When Mg(Hf) in monoclinic hafnium(IV) oxide (space group P21/c) (total magnetic moment 1 μB for q = -1 and 0 μB for q = -2) is calculated with HISS (remark: one charge is never the lowest (negative U); the host also self-traps holes; such values missed their lab check), the classical (Franck-Condon) emission energy for radiative hole capture at charge -2 is 0.18 eV and the vertical absorption energy for exciting a valence band electron to the defect at charge -1 is 3.20 eV.